Within rev-vdW-DF2, Ru(EtCp)2 adsorbed on Ru(10-11) (remark: this method missed its lab check on binding energies) is found to have a free energy of adsorption with harmonic vibrational contributions at 200 °C and 10 Pa of -0.38 eV, a free energy of adsorption with harmonic vibrational contributions at 300 °C and 10 Pa of -0.09 eV and a free energy of adsorption with harmonic vibrational contributions at 400 °C and 10 Pa of 0.19 eV.
Within r²SCAN+rVV10, Cu(111)-supported Ti6 cluster (lowest-energy flat-lying configuration) is found to have a smallest Ti-Ti separation within the cluster of 2.40 Å, a shortest bond length to surface Cu of 2.40 Å, a Q_Bader of the cluster of 3.36 e, a Hirshfeld-partitioned net spin moment on the supported cluster of 1.9 μ_B and an adhesion energy from a single-point free-cluster reference at the supported geometry (positive if bound) of 13.38 eV.
Within RPBE, the Σ19 (32-50) twin boundary in WC-type WC (remark: not checked against measurements) is found to have an EGB of 3.372 J/m2.
An N atom (bonded to 2 C and Hf; one of 2 alike) of intact adsorbed Hf(NMe2)4 on pristine monoclinic HfO2(-111) (adsorbed at a surface density of 0.76 × 10¹⁴ per cm²) was studied in PBEsol ΔSCF on r²SCAN+rVV10 geometries (remark: its lab check passed, but had no case like this), where its N 1s core ionization energy (relative to the vacuum level of the surface with no adsorbate, calibrated using one experimental peak) equals 402.58 eV.
CsCl-type ScRu (DFT-r2SCAN optimised crystal structure) was studied in DFT-r2SCAN, where its average Fermi velocity equals 7.66 ×10⁵ m/s.
the transition state of the gas-phase silylation IrCl3 + Si2H6 → Ir(SiH3)Cl2 + SiH3Cl (triplet path) was studied in ωB97X-D3(BJ), where its forming Si–Cl bond length equals 2.26 Å and its Mayer bond order (MBO) of the Si–Cl bond being formed equals 0.74.
the gas-phase dissociative ionization e⁻ + SiH(NMe2) → SiH⁺ + NMe2 + 2 e⁻ was studied in PBE0-D3(BJ)//ωB97X-D3(BJ) (remark: not checked against measurements), where its thermodynamic threshold energy at 0 K equals 12.02 eV.
the reaction Al(CH3CH(CH2)CH3)3* → Al(CH3CH(CH2)CH3)2* + CH3CH(CH2)CH3* on Al/Ni-terminated NiAl(110) precovered with 1.8 (Cp) per nm² (1.64 nm² surface supercell) was studied in harmonic transition-state theory on optB88-vdW//rev-vdW-DF2 (remark: the same calculation in rev-vdW-DF2 missed its lab check on clean surfaces' barriers; an adsorbed state may be short-lived; the saddle has no imaginary mode on a rigid slab; getting through the layer probably has a higher barrier; may be too fast, as any rise to the separated fragments isn't counted), where its base-10 logarithm of the forward reaction rate constant in s⁻¹ at 200 °C equals 9.7, its base-10 logarithm of the forward reaction rate constant in s⁻¹ at 300 °C equals 9.9 and its base-10 logarithm of the forward reaction rate constant in s⁻¹ at 400 °C equals 10.1.